Simulation summary

r²SCAN molecular dynamics gives the recoil ejection of HCl from the surface of hydroxylated monoclinic HfO2(001), with 7.6 bridging OH per nm², then modified (added HCl: 7.6 per nm²) (kick along the outward normal to the group HCl as a whole, which has no covalent bonds to the surface and whose Cl is outermost, 1.06 nm² cell at 0 K, one trajectory after a recoil of 0.3624 eV) a maximum attractive force on the departing HCl of 0.21 eV/Å, a HCl displacement along the outward normal at peak force of 0.53 Å, an ejection angle from the surface normal as the HCl clears the surface of 19 deg, a parallel kinetic energy E_∥ of HCl on clearing the surface of 0.01 eV, an internal (rotational + vibrational) kinetic energy of the ejected HCl as it comes clear of 0.00 eV and an E_k(slab) when the HCl gets clear of the surface of 0.02 eV.